{"compound": "CuC2NH2Br", "space_group": "P-1", "system": "under biaxial strain of +2.4% in the (010) plane, other dimensions fixed", "method": "r²SCAN+D3(BJ)", "lowest zone-centre optic mode frequency (negative when imaginary) [1/cm]": 39.84}
{"compound": "MgIn2GeN4", "space_group": "I-42m", "system": "under biaxial strain of -1.5% in the (100) plane, other dimensions fixed", "method": "r²SCAN", "lowest zone-centre optic mode frequency (negative when imaginary) [1/cm]": 144.9}
{"compound": "Ba2CrSbSO5", "space_group": "I4mm", "method": "r²SCAN", "lowest zone-centre optic mode frequency (negative when imaginary) [1/cm]": -70.83}
{"compound": "cubic double perovskite Sr2AlNbO6", "system": "uniaxial strain ∥ [111]: +4.5%, transverse dimensions constant", "method": "r²SCAN", "lowest zone-centre optic mode frequency (negative when imaginary) [1/cm]": 43.05, "direction-averaged optical dielectric constant": 4.246, "isotropically averaged refractive index n(λ → ∞)": 2.061, "birefringence Δn (ne − no)": 0.026}
{"compound": "Rb2SrSnS4", "space_group": "I-42m", "method": "PBEsol+D3", "lowest zone-centre optic mode frequency (negative when imaginary) [1/cm]": 66.07}
{"compound": "Sn3CdO4", "space_group": "Amm2", "method": "LDA", "lowest zone-centre optic mode frequency (negative when imaginary) [1/cm]": 71.06}
{"compound": "Sr2H3Br", "space_group": "P-3m1", "method": "r²SCAN+D3(BJ)", "lowest zone-centre optic mode frequency (negative when imaginary) [1/cm]": 92.32, "direction-averaged optical dielectric constant": 3.929, "isotropically averaged refractive index n(λ → ∞)": 1.982}
{"compound": "CaPdAu4", "space_group": "F-43m", "method": "HSE06", "lowest zone-centre optic mode frequency (negative when imaginary) [1/cm]": 38.20}
{"compound": "In3Al4Sb7", "space_group": "R3m", "method": "PBEsol", "lowest zone-centre optic mode frequency (negative when imaginary) [1/cm]": 22.95}
{"compound": "Sr2H4SeS3", "space_group": "Cm", "system": "-3% uniaxial strain along [001], other dimensions held", "method": "rVV10", "lowest zone-centre optic mode frequency (negative when imaginary) [1/cm]": 14.50}
{"compound": "K2SnMg2Te4", "space_group": "C2/m", "method": "PET-OMat-S (machine-learned potential)", "lowest zone-centre optic mode frequency (negative when imaginary) [1/cm]": 32.59}
{"compound": "KTaF6", "space_group": "Fm-3m", "method": "r²SCAN", "remark": "doubtful: two programs disagree under PBEsol", "lowest zone-centre optic mode frequency (negative when imaginary) [1/cm]": 14.78}
{"compound": "CsNa2P", "space_group": "Pmmn", "method": "AM05", "lowest zone-centre optic mode frequency (negative when imaginary) [1/cm]": 41.37}
{"compound": "In3AlP3Sb", "space_group": "Pmm2", "system": "biaxially strained by +1% in the (100) plane", "method": "PBEsol", "lowest zone-centre optic mode frequency (negative when imaginary) [1/cm]": 59.45}
{"compound": "RbCeS2", "space_group": "R-3m", "system": "+2.4% uniaxial strain along [1-100]", "method": "r²SCAN", "lowest zone-centre optic mode frequency (negative when imaginary) [1/cm]": 68.49}
{"compound": "In2GaAsSb2", "space_group": "P3m1", "method": "SG4", "lowest zone-centre optic mode frequency (negative when imaginary) [1/cm]": 23.19}
{"compound": "Ca8Zn3Ag", "space_group": "P422", "method": "PBEsol", "lowest zone-centre optic mode frequency (negative when imaginary) [1/cm]": -34.28}
{"compound": "HgZn4Se2Te3", "space_group": "R3m", "method": "Stillinger-Weber (force field)", "lowest zone-centre optic mode frequency (negative when imaginary) [1/cm]": 32.81}
{"compound": "HgPt3Al8", "space_group": "Pm-3m", "method": "PBEsol", "lowest zone-centre optic mode frequency (negative when imaginary) [1/cm]": 89.70}
{"compound": "Hg4ZnS5", "space_group": "I-4m2", "system": "+0.5% uniaxial strain parallel to [100]", "method": "r²SCAN", "lowest zone-centre optic mode frequency (negative when imaginary) [1/cm]": 14.47}
{"compound": "Zr2CuGe", "space_group": "P4/mmm", "system": "in the unit cell of Ti2CuGe", "method": "N12", "lowest zone-centre optic mode frequency (negative when imaginary) [1/cm]": 121.6}
{"compound": "SnGe3Si6", "space_group": "Imm2", "system": "biaxially strained by -1.5% in the (100) plane", "method": "PET-MAD-S 1.6 (machine-learned potential)", "lowest zone-centre optic mode frequency (negative when imaginary) [1/cm]": 57.52}
{"compound": "CaLaNi2Si4", "space_group": "Amm2", "system": "at 2 GPa", "method": "PBEsol", "lowest zone-centre optic mode frequency (negative when imaginary) [1/cm]": 123.1}
{"compound": "CaPtZn2", "space_group": "P4/mmm", "method": "PBEsol", "lowest zone-centre optic mode frequency (negative when imaginary) [1/cm]": -29.55}